Simulation summary

According to AM05, L12 TiPd3 in Pm-3m (+1.5% biaxial strain in the (111) plane) has an average Fermi velocity of 1.985 10⁵ m/s, a strain energy of 8.025 meV atom⁻¹ and an average in-plane stress (σxx + σyy)/2 (tensile > 0) of 5.802 GPa.
At the HISS level, hexagonal titanium monosulfide in P6_3/mmc (under biaxial strain of -1.6% in the (10-10) plane) shows an average Fermi velocity of 3.556 10⁵ m/s, a strain energy of 4.303 meV atom⁻¹ and an average in-plane stress (σxx + σyy)/2 (tensile > 0) of -4.211 GPa.
According to MS2, tetragonal PdCu2Ag intermetallic in P4/mmm (remark: doubtful) has an average Fermi velocity of 7.700 10⁵ m/s.
At the DFT-HSE06 level, bcc vanadium (+0.75% [111] uniaxial strain) shows an average Fermi velocity of 5.205 10⁵ m/s.
At the DFT-r2SCAN level, Sc2TeS in R3m (+2% biaxial strain in the (11-20) plane, other dimensions held) shows an average Fermi velocity of 2.652 10⁵ m/s, a strain energy of 10.77 meV atom⁻¹ and an average in-plane stress (σxx + σyy)/2 (tensile > 0) of 3.892 GPa.
According to DFT-r2SCAN, rhombohedral Y2RuTe (yttrium ruthenium telluride) in R-3m (remark: doubtful) has an average Fermi velocity of 2.337 10⁵ m/s.
According to DFT-HSE06, orthorhombic RhPtZnCd intermetallic in Pmmm (fixed RhPtZnIn cell) (remark: doubtful) has an average Fermi velocity of 6.810 10⁵ m/s.
At the OFR2 level, Ni2AuIn in P4/mmm (remark: doubtful) shows an average Fermi velocity of 3.559 10⁵ m/s.
According to DFT-PBEsol, tetragonal zirconium monosulfide in P4/nmm (under biaxial strain of +1.6% in the (110) plane) (remark: doubtful) has an average Fermi velocity of 4.850 10⁵ m/s.
At the DFT-PBEsol level, tetragonal Ca2Au intermetallic in I4/mmm (fixed Ca2Rh cell) shows an average Fermi velocity of 5.141 10⁵ m/s, an intraband plasma frequency ωp (isotropic average) of 5.226 eV, an intraband plasma frequency ωp (E ∥ ab) of 5.200 eV, an unscreened plasma frequency along c of 5.280 eV, a direction-averaged ρλ of 12.22 10⁻¹⁶ Ω m² and an in-plane ρλ product of 12.29 10⁻¹⁶ Ω m².
At the PBEsol+SOC level, alpha-VIr (uniaxially strained by -1.5% along [100], zero transverse strain) shows an average Fermi velocity of 2.652 10⁵ m/s.
At the AM05 level, tetragonal ZrTiNbAu intermetallic in P4mm (remark: doubtful) shows an average Fermi velocity of 3.294 10⁵ m/s.
According to DFT-r2SCAN, orthorhombic PdAg intermetallic in Pmmn (remark: doubtful) has an average Fermi velocity of 4.093 10⁵ m/s.
At the DFT-PBEsol level, AgSc2In in P4/mmm (remark: doubtful) shows an average Fermi velocity of 2.429 10⁵ m/s.
At the DFT-HSE06 level, tetragonal In2AgZn intermetallic in P4mm (remark: doubtful) shows an average Fermi velocity of 12.64 10⁵ m/s.
According to OFR2, cubic W3Mn intermetallic in Fm-3m (remark: doubtful) has an average Fermi velocity of 3.416 10⁵ m/s.